At the r2SCAN+U, with Tb³⁺ and U = 5 eV level, TbFeO3 (Pnma) (U: 5, valence: 3) shows a r2SCAN+U energy of the highest occupied 4f state of -1.5 eV and a lowest empty 4f level in r2SCAN+U of 4.7 eV.
According to r2SCAN+U, with Gd³⁺ and U = 5 eV, Gd3RuO7 (Cmcm, No. 63) (U: 5, valence: 3) has a r2SCAN+U energy of the highest occupied 4f state of -5.1 eV and a lowest empty 4f level in r2SCAN+U of 6.4 eV.